DFT results

| compound | symmetry | system | method | remark | result |
|---|---|---|---|---|---|
| a-InGaZnO₄ surface, OH coverage 6.9 nm⁻² | - | reaction O-H* + O-Zr(NEtMe)3* → (O)2Zr(NEtMe)2* + HNEtMe (later ligand exchange; following O-H* + Zr(NEtMe)4 → O-Zr(NEtMe)3* + HNEtMe; the grafted Zr is bonded to one O and one OH of the surface), 1.16 nm² cell | HSE06-D3(BJ)//r2SCAN+rVV10 | not checked against measurements; may be largely strain; one patch of a glass that a learned potential made; other bonds change too | reaction energy ΔEr to the isolated products -0.11 eV; reaction energy ΔE before by-product desorption, products adsorbed -1.12 eV; desorption energy of the gaseous product 1.01 eV |
| amorphous SiO₂ (low density) | - | one He atom, at one cell's bottleneck, in a ring of 8 Si and 8 O atoms, centred 2.31 Å from the nearest atom of the undisturbed glass, closest contact He to O 2.44 Å | PBE0-D3(BJ) on r2SCAN+rVV10 geometries | not checked against measurements; the glass is a bond-switching model | permeation activation energy EP (maximum along the most favorable pathway through the glass, measured from the free gas) 0.11 eV; diffusion activation energy ED (maximum along the most favourable pathway through the glass, measured from the most stable site) 0.17 eV |
| monoclinic HfO2 | P21/c | P on Hf's site, net spin 0 μB at charge +1 and 1 μB at charge 0, in a metastable form at charge +1 | HISS | one charge is never the lowest (negative U) | mass-weighted atomic displacement between the relaxed +1 and 0 charge states 6.72 amu^½ Å; max. atomic displacement, +1/0 0.84 Å |
| the reaction acac* + O* → CH3C(O)CHC(CH2)O* + OH* on Mo(111) | - | acac: acetylacetonate | rev-vdW-DF2 | - | length of the breaking C-H bond in the transition state 1.47 Å; length of the forming H-O bond in the transition state 1.31 Å; magnitude of the imaginary frequency at the transition state in the rigid-slab approximation 1479 cm^-1; q_ads(TS), net Bader charge -2.56 e; zero-point energy correction to the forward activation energy -0.17 eV |
| non-crystalline Si₃N₄ with 4.3 surface NH₂ and 4.3 surface NH per square nanometer | - | reaction N-H* + PCl3 → N-PCl2* + HCl, 1.16 nm² cell, gas at 10 Pa | transition-state theory on ωB97M-V//r2SCAN+rVV10 | r2SCAN+rVV10 missed its lab check on sticking probabilities; its edge-sharing tetrahedra may be unusually reactive; one patch of a glass that a learned potential made; the adsorbed molecule has a nearly broken bond; the slab has a lower form | activation energy for reaction out of the adsorbed state from the Arrhenius equation at 250 °C 0.46 eV; log10 of the first-order rate constant for reaction of the adsorbed species, in s⁻¹, at 250 °C 7.9 |
| bare Ru(0001) | - | Cl atom (bonded to 3 Ru of the surface) of reacted BCl3 (split into BCl2 (on Ru) and Cl (on Ru)), coverage 0.99 per nm² | r2SCAN ΔSCF on r2SCAN+rVV10 geometries | not checked against measurements; other products may be lower | BE(Cl 2p3/2) + Φ(adsorbate-free surface) − BE(Cl 2p3/2, Cl bonded to B in BCl₃ gas) -3.03 eV; initial-state term of ΔEB(Cl 2p3/2) relative to Cl attached to B in BCl₃ gas, after adding the work function Φ of the adsorbate-free surface 0.56 eV; electronic relaxation part of the work-function-corrected chlorine 2p3/2 XPS shift vs. Cl attached to B in BCl₃ vapour (Φ of the adsorbate-free surface added) -3.59 eV |
| Sc in place of one Al atom 2.1 Å below the Al/Ni-terminated NiAl(110) surface | - | - | BEEF-vdW on rescaled rev-vdW-DF2 geometries | the same calculation in rev-vdW-DF2 missed its lab check on pure metals | Sc_Al defect formation energy with chemical potentials from solid Sc and solid Al 0.39 eV; energy of the impurity at this site relative to the same kind of site 4.2 Å deep (negative means more stable here) -0.13 eV |
| HCl on clean TiN(100) | - | coverage 0.86 per nm², reacted: split into Cl (on Ti) and H (on Ti), 1 Cl-H bond opened | r2SCAN+rVV10 | - | Bader net charge of the original adsorbate -1.19 e; Δφ upon adsorption 1.34 eV |